Computed values

We ran r2SCAN+SOC on V2NbSi2 (space group P4/mbm) and found that its E_form is -0.53 eV per atom.